Crystal & Space group & Case & Theory & Result \\
\hline
HfSSe & P-3m1, no. 164 & at 8 GPa & PBE+D3(BJ) & lowest optical phonon at the zone centre (negative if imaginary) 44.55 cm⁻¹ \\
MoSSe & P-6m2, no. 187 & - & PBE+D3(BJ) & lowest optical phonon at the zone centre (negative if imaginary) 34.07 cm⁻¹ \\
NiNaAgF₄ & I4mm, no. 107 & - & SevenNet-0 (machine-learned potential) & lowest optical phonon at the zone centre (negative if imaginary) -30.72 cm⁻¹ \\
TiSe₂ (titanium diselenide) & - & two-dimensional crystal & PBE & lowest optical phonon at the zone centre (negative if imaginary) 120.3 cm⁻¹ \\
TiN (titanium nitride) & - & +0.5% strain applied along the [001] axis & GFN1-xTB (tight binding) & lowest optical phonon at the zone centre (negative if imaginary) 270.3 cm⁻¹ \\
SbI₃ (antimony triiodide) & - & two-dimensional crystal, in-plane εxx = εyy = +0.8% & LDA & lowest optical phonon at the zone centre (negative if imaginary) 29.65 cm⁻¹ \\
Ge₃As₄ & Fd-3m, no. 227 & - & PET-OMAD-S (machine-learned potential) & lowest optical phonon at the zone centre (negative if imaginary) -38.04 cm⁻¹ \\
Ga3PAsSb & P3m1 & - & PBE & lowest optical phonon at the zone centre (negative if imaginary) 43.01 cm⁻¹ \\
Ga₄PNSb₂ & I-4, no. 82 & - & PET-OMat-S (machine-learned potential) & lowest optical phonon at the zone centre (negative if imaginary) 84.90 cm⁻¹ \\
SiSn & Pmma & +1.5% biaxial strain in the (001) plane, other dimensions held & PBE & lowest optical phonon at the zone centre (negative if imaginary) 65.99 cm⁻¹ \\
WC-type molybdenum phosphide & - & biaxially strained by +1.2% in the (0001) plane & PBEsol & lowest optical phonon at the zone centre (negative if imaginary) 397.9 cm⁻¹ \\
ScGa3N4 & Pm-3m & +1% biaxial strain in the (110) plane & PBEsol & lowest optical phonon at the zone centre (negative if imaginary) 102.5 cm⁻¹ \\
Zn6S5Se & P3m1 & - & PBEsol & lowest optical phonon at the zone centre (negative if imaginary) 38.72 cm⁻¹; mean electronic relative permittivity 6.254; long-wavelength refractive index (mean over directions) 2.501 \\
ordered Ga₀.₂₅Al₀.₇₅N & P3m1, no. 156 & biaxially strained by -0.5% in the (0001) plane & PBEsol & lowest optical phonon at the zone centre (negative if imaginary) 128.5 cm⁻¹; mean electronic relative permittivity 4.822 \\
Al₂TiTa & I4/mmm, no. 139 & - & PBEsol & lowest optical phonon at the zone centre (negative if imaginary) 134.7 cm⁻¹ \\
ZnIn2Se4 & I-4 & - & PBE & lowest optical phonon at the zone centre (negative if imaginary) 64.87 cm⁻¹ \\